r²SCAN run on monoclinic YRhAl11 in No. 12 finished: mean Y Bader volume = 16.6 Å^3, mean Rh Bader volume = 32.5 Å^3, mean Al Bader volume = 15.2 Å^3
r2SCAN+rVV10 run on orthorhombic C14H12CdO7 in No. 46 finished: mean Cd Bader volume = 14.2 Å^3, mean H Bader volume = 5.0 Å^3, mean C Bader volume = 10.1 Å^3, mean O Bader volume = 16.4 Å^3
r2SCAN+U+rVV10 run on triclinic MgNiCo5O12 in No. 1 finished: mean Mg Bader volume = 4.8 Å^3, mean Ni Bader volume = 6.6 Å^3, mean Co Bader volume = 6.8 Å^3, mean O Bader volume = 11.6 Å^3
r²SCAN run on trigonal Ba3TiSn2O9 in No. 164 finished: mean Ba Bader volume = 21.1 Å^3, mean Ti Bader volume = 7.0 Å^3, mean Sn Bader volume = 9.6 Å^3, mean O Bader volume = 12.8 Å^3